Simulation summary

AgNa5I4 [I4/mmm, No. 139]; perturbation theory (r2SCAN); ε_inf specified in the AMSET settings: 4.1
Al2GaN3 [Cm, No. 8]; perturbation theory (r2SCAN); ε_inf specified in the AMSET settings: 4.6
iron diboride (FeB2) [Pnma, No. 62]; perturbation theory (r2SCAN); ε_inf specified in the AMSET settings: 30.4
BeAg2SiTe4 [I-4, No. 82]; perturbation theory (r2SCAN); ε_inf specified in the AMSET settings: 9.0
rubidium ditungstate (Rb2W2O7) [P2_1/c, No. 14]; perturbation theory (r2SCAN+U); ε_inf specified in the AMSET settings: 3.7
thortveitite-type In2Ge2O7 [C2/m]; perturbation theory (r2SCAN); ε_inf specified in the AMSET settings: 3.6
HgZnSeS [R3m]; perturbation theory (r2SCAN); ε_inf specified in the AMSET settings: 8.0
silicon monosulfide (SiS) [Cmc2_1, No. 36]; perturbation theory (r2SCAN); ε_inf specified in the AMSET settings: 7.1
K2TeSe3 [P21/c]; perturbation theory (r2SCAN); ε_inf specified in the AMSET settings: 4.3
Ga2SiTe [I-42d, No. 122], temperature: 300, bands: hse06, carriers: electrons, doping: 19; perturbation theory (r2SCAN); ε_inf specified in the AMSET settings: 12.2
distrontium cerate (Sr2CeO4) [Pbam, No. 55]; perturbation theory (r2SCAN); ε_inf specified in the AMSET settings: 4.1
SbSiTe3 [R-3], temperature: 600, bands: hse06, carriers: electrons, doping: 19; perturbation theory (r2SCAN); ε_inf specified in the AMSET settings: 15.6